First-principles data

formula  functional  Al–N bond distance in the adsorbate [Å]  C–N bond distance in the adsorbate [Å]
Al(CH$_{2}$CHCH$_{2}$)(N(CH$_{3}$)$_{2}$)2 adsorbed at the IrAl(110) facet with mixed aluminum and iridium termination  rev-vdW-DF2  1.99  1.48